Calculated properties

crystal & symmetry & case & method & remark & result \\
\hline
TiNb2C & P63/mmc & (10-10) surface, 5.3 Å film & HSE & - & density of states N(E) averaged over approximately E$_{F}$ ± 0.2 eV 0.384 states/eV per atom \\
GaAl4P4As & Imm2 & - & PET-OMat-S (machine-learned potential) & - & heat of formation -0.56 eV atom⁻¹ \\
Au$_{2}$CuPd$_{2}$ & C2/m, #12 & (110)-oriented surface, slab thickness = 7.1 Å & r²SCAN & - & density of states N(E) averaged over approximately E$_{F}$ ± 0.2 eV 0.478 states/eV per atom \\
Fe2PtB2 & P4/mbm & - & GGA-PBEsol & - & density of states N(E) averaged over approximately E$_{F}$ ± 0.4 eV 0.738 states/eV per atom; spin polarisation of the electronic states near the Fermi level -27.97 %; G$_{H}$ 97.22 GPa; polycrystalline Young's modulus (Hill) 259.5 GPa; elastic stiffness coefficient c$_{11}$ 411.2 GPa; elastic stiffness coefficient c$_{12}$ 194.3 GPa \\
BaCu$_{2}$O$_{3}$ & P2/m, #10 & - & BLYP & - & density of states N(E) averaged over approximately E$_{F}$ ± 0.4 eV 0.336 states/eV per atom \\
AlHfRh & Pnma, #62 & $\mathrm{Zn_{Al}}$ defect, substitution level 1/8 & HSE & - & density of states N(E) averaged over approximately E$_{F}$ ± 0.4 eV 0.330 states/eV per atom \\
Au$_{4}$Ta & I4/m, #87 & - & AM05 & - & density of states N(E) averaged over approximately E$_{F}$ ± 0.4 eV 0.653 states/eV per atom \\
CsS$_{2}$Yb & R$\bar{3}$m, #166 & (11$\bar{2}$0)-oriented surface, slab thickness = 7.9 Å & GGA-PBEsol & - & surface energy γ 0.55 J/m^2 \\
BiO$_{8}$SbSc$_{2}$ & Cmmm, #65 & - & HSE & - & theoretical smallest valence-to-conduction band gap at the same k-point 2.342 eV \\
cubic Hf$_{3}$N$_{4}$ & - & $\mathrm{Ir_{Hf}}$ defect, substitution level 1/12 & rev-vdW-DF2 & - & net spin magnetisation per cell 0.950 μB; maximum spin magnetic moment on a single atom 0.395 μB \\
BiO$_{6}$Pb$_{2}$Ru & P2$_{1}$/c, #14 & (001)-oriented surface, slab thickness = 16.6 Å & GGA-PBEsol & not the ground state & theoretical energy band gap 0.00 eV \\
Cl$_{6}$Fr$_{2}$NaTl & Fm$\bar{3}$m, #225 & $\mathrm{Hg_{Na}}$ defect, substitution level 1/4 & r²SCAN & - & a 10.78 angstrom; mean dopant-site bond length (CN = 6) 2.709 angstrom; volume change per atom 0.577 % \\
pyrochlore Ca$_{2}$O$_{7}$Ta$_{2}$ & - & $\mathrm{Ge_{O}}$ defect (next to 4 Ca), substitution level 1/28 & GGA-PBEsol & - & net spin magnetisation per cell 2.026 μB; maximum spin magnetic moment on a single atom 0.793 μB \\
NaCl-type AsIn & - & neutral $\mathrm{V_{In}}$ defect, calculated in a cell of 32 atoms & r²SCAN & - & mean outward displacement of first-shell atoms from the defect site 0.151 angstrom; maximum atomic displacement in the host lattice 0.151 angstrom \\
Au$_{2}$Ni$_{4}$Si$_{7}$ & C2/m, #12 & (001)-oriented surface, slab thickness = 14.9 Å & r²SCAN+SOC & - & theoretical energy band gap 0.00 eV \\
KNa$_{2}$O$_{3}$PS & Cm, #8 & neutral $\mathrm{S_{P}}$ defect, 32-atom supercell, elemental reference states & r²SCAN & - & E$_{f}$ 5.03 eV \\
AsCaIn & P4/nmm, #129 & - & PET-OMAD-S (machine-learned potential) & - & mean atomic volume 26.4 A^3/atom \\
Bi$_{2}$Sb$_{2}$Se$_{3}$Te$_{3}$ & P2/m, #10 & free-standing 2D crystal, 1 monolayer & SG4 & - & ionisation energy 5.21 eV \\
Ca$_{2}$Pd$_{3}$Zn & R$\bar{3}$m, #166 & $\mathrm{Y_{Ca}}$ defect, substitution level 1/8 & HSE & - & density of states N(E) averaged over approximately E$_{F}$ ± 0.4 eV 0.295 states/eV per atom \\
BiF$_{6}$Ni & R$\bar{3}$, #148 & - & HSE12s & doubtful & spin polarisation of the electronic states near the Fermi level -90.46 % \\
Co$_{2}$CuNi$_{2}$ & - & thin film exposing the (10$\bar{1}$0) face, thickness ≈ 8 Å, indices referred to the ordered cell, Pd substituted for the outermost Ni & r²SCAN & - & net magnetization 1.00 μ_B/atom \\
LuO$_{3}$Y & R3c, #161 & (11$\bar{2}$0)-oriented surface, slab thickness = 8.5 Å & HSEsol & - & EA 1.95 eV \\
H$_{6}$Na$_{2}$O$_{6}$Pt & P$\bar{3}$, #147 & free-standing 2D crystal, 2L & rVV10 & - & ionisation energy 4.93 eV \\
ferruccite (NaBF4) & Cmcm & (100) surface, 3.4 Å film & HSE06@PBE & - & theoretical energy band gap 9.76 eV \\